Calculated properties

Crystal, Space group, System, Theory, Result
HgAl2Po4, I-4, "+3% biaxial strain in the (001) plane, other dimensions held", PBEsol, "energy relative to the unstrained cell 10.39 meV/atom; mean in-plane stress, positive in tension 1.538 GPa"
RbPH, P1, -, PBEsol, energy of formation -0.31 eV per atom
HfZrIr2Co2Tl2, P-4m2, -, r2SCAN, transverse speed of sound in a polycrystal 2.026 km/s; elastic Debye temperature 264.1 K
CsKH2Br4, I422, -, SCAN, energy of formation -1.25 eV per atom